{"formula": "pentamolybdenum trisilicide", "sg": "I4/mcm", "case": "W₅Si₃-type crystal, [100] tensile test, cell otherwise free to relax", "xc": "RPBE", "remark": "not checked against measurements", "nominal tensile strain at the stress maximum [%]": 17.5}
{"formula": "Pt2Si", "sg": "I4/mmm", "case": "in tension along [001], other stresses relaxed", "xc": "DFT-r2SCAN", "remark": "not checked against measurements; in r2SCAN an instability sets in before the peak", "nominal tensile strain at the stress maximum [%]": 40}
{"formula": "Ni3Si", "sg": "Pm-3m", "case": "L12 structure, in tension along [111], other stresses relaxed", "xc": "DFT-PBEsol", "remark": "not checked against measurements; in r2SCAN an instability sets in before the peak", "nominal tensile strain at the stress maximum [%]": 22.5}
{"formula": "zirconium mononitride", "sg": "Fm3̄m", "case": "tensile axis ∥ [110], all other σ_ij = 0", "xc": "DFT-PBEsol", "remark": "not checked against measurements; in r2SCAN an instability sets in before the peak", "nominal tensile strain at the stress maximum [%]": 37.5}